Simulation summary

Formula & Space group & System & Method & Remark & Result \\
\hline
reaction Ru(acac)2(CO)2* → Ru(acac)2(CO)* + CO* on Al-terminated RuAl(100) precovered with 2.5 CH3 per nm² & - & 1.61 nm² cell, acac: acetylacetonate & r²SCAN+rVV10//rev-vdW-DF2 & the same calculation in rev-vdW-DF2 missed its lab check on clean surfaces' barriers; any barrier to entering the layer is left out & E$_{TS}$ relative to the gas-phase reactant -3.41 eV \\
CoSi$_{2}$ & Fm-3m & mode I cleavage on (210), fluorite-type structure, cut between atomic planes 0.59 Å apart, with Co outermost on one side and Si on the other & r2SCAN meta-GGA & r2SCAN probably overstates the clean faces' magnetism & unrelaxed E$_{sep}$ (opening δ = 1.05 Å) 2.617 J/m2; unrelaxed E$_{sep}$ (opening δ = 1.4 Å) 3.325 J/m2; unrelaxed E$_{sep}$ (opening δ = 1.9 Å) 3.959 J/m2; unrelaxed E$_{sep}$ (opening δ = 2.6 Å) 4.400 J/m2; unrelaxed E$_{sep}$ (opening δ = 3.6 Å) 4.618 J/m2; decohesion energy for complete rigid separation 4.697 J/m2 \\
diffusion of the pair of substitutional Sb and a vacancy on Si sites along the (211) twin boundary in C11b MoSi2 & - & - & RPBE & not checked against measurements & energy of the defect at the boundary minus that of the same defect in bulk MoSi$_{2}$ -1.46 eV \\
the aqueous oxidation of the Ge-Ge bond of Ge(GeH3)3-GeH3 (a cluster model of germanium) by H2SO5 & - & 3 further explicit waters, etchant at 1 mol/L, its parts already together, one-step oxidation & ωB97M-V/SMD//B3LYP-D4 & this method missed its lab check; probably too high, as this functional overestimates saddles with a long O-O bond & electronic energy of the transition state relative to the separated reactants (2 Ge-O bonds form, Ge-Ge breaks, O-O breaks and 2 H transfers) 94.2 kJ/mol \\
Al2O3 on Ga-terminated GaAs(001) & - & O atom (bonded to 1 Al at 1.78 Å and 2 Ga at 1.87 to 2.08 Å; 2.1 Å from the defect's centre; 0.4 Å into the amorphous Al2O3 from the interface) at a Ga dangling bond (backed by two As and one O) (charge -1; 0.1 Å into the GaAs from the interface) in a stack & HSE06 hybrid DFT & one small model of the interface & ground-state intrinsic atomic orbital (IAO) charge on the oxygen atom -0.82 e \\
fluorine diffusion along the CSL heterointerface of Cu(111) and N-terminated TaN(0001) in the WC structure & - & matched at 4:3 surface cells, rotated by 30°, TaN strained by -0.6% and -0.6% & RPBE & the same calculation in r2SCAN missed its lab check; an idealized interface & diffusion activation energy along [-101], including any defect formation 0.71 eV; diffusion activation energy along [1-21], including any defect formation 0.71 eV \\
reaction Ni(tmeda)Cl2(g) + SiH4(g) → Ni(s) + tmeda(g) + SiCl2(g) + 2 H2(g) & - & tmeda: tetramethylethylenediamine & CCSD(T) with measured sublimation enthalpies & - & Δ$_{r}$H(298 K) 1.46 eV \\
NH$_{3}$* → NH$_{2}$* + H* on Ru(0001) precovered with 6.9 CH$_{3}$/nm² & - & 1.02 nm² cell & optB88-vdW//rev-vdW-DF2 & the same calculation in rev-vdW-DF2 missed its lab check on clean surfaces' barriers & E$_{a}$ from the adsorbed reactant 1.21 eV; E$_{TS}$ − E(separately adsorbed products) 0.94 eV; E$_{TS}$ relative to the gas-phase reactant 0.35 eV; transition-state destabilization relative to the clean surface, both energies referenced to the gas (positive = less stable) 0.25 eV \\
CoO (bulk) & Fm-3m & etch reaction CoO(s) + 2 HCl(g) + PMe3(g) → CoCl2(PMe3)(g) + H2O(g) & HSE06-D3(BJ)//r²SCAN+rVV10 & only r2SCAN+rVV10 has a lab check's verdict; another spin state is close in energy & overall reaction energy, normalized per atom removed -0.87 eV \\
HfZrO$_{4}$ & Pc & complex of an aluminum substitutional on hafnium and a nitrogen substitutional on oxygen (Al$_{Hf}$–N$_{O}$), polar orthorhombic phase, Hf and Zr in alternate (001) planes, charge +3, spin 1/2, on the O site with 2 Hf and 1 Zr at a mean 2.11 Å, about C1 symmetry, nucleus: Zr with 7 O at 2.09 to 2.28 Å, 3.19 Å from the atom with the most spin & HSE06 hybrid DFT & - & C$_{Q}$(⁹¹Zr) -30.6 MHz; EFG asymmetry (V$_{xx}$ − V$_{yy}$)/V$_{zz}$ 0.77; net spin within the atom's Voronoi cell 0.005 electrons; site-projected net spin of s character (PAW sphere) 0.002 electrons; p contribution to the site's PAW-sphere spin magnetisation 0.001 electrons; integrated d spin density inside the atomic PAW sphere 0.004 electrons \\
reaction 5/2 AlH3(N(CH3)3)(g) + 1/4 [CuCl]4(g) → CuAl2(s) + 1/2 AlHCl2(g) + 5/2 N(CH3)3(g) + 7/2 H2(g) & - & - & r²SCAN+rVV10//rev-vdW-DF2 & this method missed its lab check, putting depositions too far uphill & electronic reaction energy ΔE$_{r}$ -1.46 eV; Gibbs reaction energy at 200 °C, all gases at 1 bar each -3.74 eV; Gibbs reaction energy at 300 °C, all gases at 1 bar each -4.17 eV; Gibbs reaction energy at 400 °C, all gases at 1 bar each -4.62 eV \\
SiO$_{2}$(101) (α-cristobalite, 4.9 single silanols/nm²) & - & band of the antisymmetric Si-O stretch of O bonded to two Si (one mode per cell) at the reacting site before the step O-SiMe3* + AlMe3 → O-AlMe2* + SiMe4 (earlier: SiMe3(NMe2) binds at O-H and loses NMe2 as HNMe2), 1.6 nm² cell & r²SCAN+rVV10 & not checked against measurements & IR intensity per cell with the field normal to the surface 350 km/mol \\